DFT results

| formula | space group | case | method | result | measured |
|---|---|---|---|---|---|
| Ca₄Ga₆O₁₂(O₂) | Fmm2 | (311)-oriented surface | DFT (r2SCAN) | surface energy 1.12 J/m² | - |
| Sn₃As₂O | Cm | - | DFT (r2SCAN) | theoretical band gap 0.00 eV | - |
| KZnScSeS₂ | Cmc2₁ | P_S defect | the study of a defect in HSE06 (with r2SCAN's lattice and size correction) | defect's donor level by HSE06, below the conduction-band bottom 2.39 eV; defect's acceptor level by HSE06, above the valence-band top 0.54 eV; defect's deepest level by HSE06, from the nearer band edge 0.54 eV | - |
| TiO₂ | Imma | (101)-oriented surface, on: cation | r2SCAN+U | adsorption energy of H2O on a metal or metalloid ion -0.73 eV; adsorption energy of NH3 on a metal or metalloid ion -0.97 eV; adsorption energy of H2O on a metal or metalloid ion less that of NH3 0.23 eV | - |
| Mg₂W₃O₈ | P6₃mc | - | DFT (r2SCAN) | volume 11.0 Å³ per atom | - |
| Cr₄BeB₄ | C2/m | - | DFT (r2SCAN) | density 5.83 g/cm³; energy above competing phases 23 meV/atom; cohesive energy 5.07 eV/atom; states at Fermi level 0.50 per eV per atom | - |
| La₆Cu₅Sb₈ | I4̄ | (121)-oriented surface | DFT (r2SCAN) | surface energy 0.91 J/m² | - |
| Ir₂TiAl | I4/mmm | - | OFR2 | magnetic moment 0.00 μB per atom | - |
| LiMg₃Ir₂GaGe | P3̄m1 | - | r2SCAN+rVV10 | bulk modulus 95 GPa | - |
| Rh₃Hg₂P | P4₁32 | - | DFT (PBEsol) | shear modulus 37 GPa; Young's modulus 104 GPa | - |
| FePdP | P6̄2m | - | DFT (r2SCAN) | volume 12.8 Å³ per atom | - |
| Cu₃Cd₂Ga | P6₃/mmc | - | DFT (r2SCAN) | density 9.06 g/cm³; energy above competing phases 11 meV/atom; cohesive energy 2.85 eV/atom; states at Fermi level 0.18 per eV per atom | - |
| rhombohedral NdAlO₃ | - | (112̄0)-oriented surface | the study of adsorption in HSE06 (starting from r2SCAN's structures) | adsorption energy of OH by HSE06 1.36 eV | - |
| Na₇Ti₁₂O₂₈ | Pm | - | DFT (r2SCAN) | formation energy -2.98 eV per atom | - |
| SrSnSe₂ | Fd3̄m | (210)-oriented surface | r2SCAN+rVV10 | surface energy 0.48 J/m² | - |
| Fe₄Co₃ | R3̄m | - | DFT (r2SCAN) | bulk modulus 198 GPa | - |
| Zr₄Rh₂B₁₁ | R3̄m | - | DFT (r2SCAN) | density 6.75 g/cm³; energy above competing phases 83 meV/atom; cohesive energy 6.75 eV/atom; states at Fermi level 0.16 per eV per atom | - |
| PbAl₂O₄ | Ama2 | - | DFT (r2SCAN) | density 5.42 g/cm³; energy above competing phases 5 meV/atom; cohesive energy 5.76 eV/atom | PbAl2O4 (P21): density = 5640 kg/m³ |
| Sc₂Co₂Sn | P4/mbm | - | DFT (r2SCAN) | shear modulus 51 GPa; Young's modulus 129 GPa | - |
| V₂MoO₈ | P2₁/m | - | r2SCAN+U | bulk modulus 48 GPa | - |
| Sn2NF | Pccm | - | r2SCAN+rVV10 | theoretical band gap 0.00 eV | - |
| NiRhAl₂ | Fm3̄m | (111)-oriented surface, no spin | DFT (PBEsol) | work function 4.50 eV | - |
| Cs₂La₂Ti₃O₁₀ | I4/mmm | (001)-oriented surface | r2SCAN+U+rVV10 | surface energy 0.20 J/m² | - |
| Ag | P4132 | - | r2SCAN+rVV10 | formation energy 0.06 eV per atom | - |